NbSiC2 in P3m1, neutral C vacancy (next to 4 Nb), 32-atom cell; MS2; electronic density of states near the Fermi level (within about 0.4 eV) 0.235 states/eV per atom